Q: What does r2SCAN+rVV10 give for SnSc4Te3 [No. 139]?
A: The density is 5.61 g/cm³, the energy above competing phases is 39 meV/atom, the cohesive energy is 4.67 eV/atom and the states at Fermi level is 0.50 per eV per atom.